Simulation summary

Formula; Space group; Case; Theory; Lattice thermal conductivity along c at 300 K by the Boltzmann equation in HSE06 [W/(m K)]; experiment
KInHf2N4; R-3m; temperature: 300; HSE06 hybrid DFT; 3.87; -
Al2SiO5; I4_1/amd, no. 141; temperature: 300; HSE06 hybrid DFT; 9.10; Al2SiO5 (sillimanite, Pnma): thermal conductivity 9.1 W/(m K) (293 K)
ZnGa2SnN4; I-42m, no. 121; temperature: 300; HSE06 hybrid DFT; 75.99; -
ZnCoAlO4; Imma; temperature: 300; HSE06 hybrid DFT; 41.32; -